compound  method  result
P-3m1 BaMg2As2(0001) on P63mc ZnO(11-20)  r²SCAN+rVV10 with HSE06 band edges  valence-band offset (film minus the substrate) 1.73 eV; conduction-band offset (film minus the substrate) 0.778 eV
CaF2 (110) [Fm-3m] on a Cu3NbS4 (110) [P-43m] substrate  r²SCAN+rVV10  shortest nearest-neighbor distance across the interface 1.96 angstrom